DFT results

Q: What does MS2 give for NbCo₃Si₂ in #123?
A: The electronic DOS in a window of about ±0.2 eV centered on the Fermi energy is 0.422 states/eV per atom, the degree of spin polarisation around EF is 43.15 % and the maximum site-projected spin moment is 0.673 Bohr magnetons.